formula; space group; system; method; remark; result
NbAs; I41md; (110) surface, 3.6 Å film; DFT-PBEsol; -; vacuum work function 4.35 eV
WK2Cl6; Fm-3m; neutral Cl self-interstitial (Cl_{i}), 36-atom supercell; DFT-PBEsol; -; density of states within about 0.4 eV of the Fermi energy 0.692 states/eV per atom
hexagonal WC; P-6m2; neutral N interstitial, under -1.5% of biaxial strain in the (0001) plane, 36-atom cell; DFT-PBEsol; doubtful: the average over energy may be far from the value at the Fermi level itself, and can even change the other way; density of states within about 0.4 eV of the Fermi energy 0.146 states/eV per atom
In4Al3GaO12; R3; -; DFT-r2SCAN; doubtful: it includes the strain energy of another functional's geometry; E_form -2.37 eV per atom